Compound, Symmetry, System, Functional, Remark, Result
(0001)-oriented α-iron(III) oxide surface, "R-3c, #167", 8.8 Å thick film, LDA, -, density of states within about 0.2 eV of the Fermi level 1.115 states/eV per atom; spin polarisation near the Fermi level -50.35 %; largest spin moment on one atom 3.390 μB
SnCuO2, P4mm, "sheet, 1 layer", LDA, doubtful, density of states within about 0.2 eV of the Fermi level 0.248 states/eV per atom
(001)-oriented tungsten carbide surface, "Cmcm, #63", 8.9 Å thick film, PBEsol, -, density of states within about 0.2 eV of the Fermi level 0.552 states/eV per atom
(110)-oriented ordered Ta0.5Nb0.5Tc surface, "Fm-3m, #225", 6.8 Å thick film, PBE, doubtful, density of states within about 0.2 eV of the Fermi level 0.878 states/eV per atom